First-principles data

compound  system  method  remark  isotropic part of the ¹¹⁵In hyperfine tensor [MHz]  smallest-magnitude eigenvalue of the In-115 hyperfine matrix [MHz]  ¹¹⁵In HFCC (intermediate-magnitude principal component) [MHz]  strongest principal hyperfine coupling to the indium-115 nucleus [MHz]
low-density amorphous InGaZnO$_4$ (5.53 g/cm³)  In atom (neighbours O at 2.13, 2.17 and 2.17 Å; H at 2.04 Å; nearest metal Ga at 3.35 Å; 2.04 Å from the defect) with the most spin in its sphere at an O vacancy holding one H (charge 0; as H on metal; the missing O was bonded to 4 In; nearest metals In at 2.2 Å, In at 2.3 Å, In at 2.6 Å, In at 2.7 Å and Ga at 3.6 Å)  LAK on r2SCAN geometries  not checked against measurements; a learned potential made the glass; the isotropic part lacks core polarization; this form is never the stable one in HSE06  6496  6411  6422  6657